Calculated properties

1. gaseous Rh(cod), name: (1,5-cyclooctadiene)rhodium: ωB97M-V//ωB97X-D3(BJ) Rh 4d contribution to the orbital from which the electron is removed in vertical ionisation 59 %, C 2p contribution to the orbital from which the electron is removed in vertical ionisation 33 %, share of the vertical-ionization hole orbital not accounted for by the isolated atoms' occupied shells 5 %, r_rms of the orbital vacated on vertical ionisation 1.7 Å